Computed values

| formula | space group | method | bulk modulus [GPa] |
|---|---|---|---|
| Bi4Si3S12 | I-43d, No. 220 | r2SCAN | 23 |
| ruthenium monosilicide | I4/mmm, No. 139 | r2SCAN | 242 |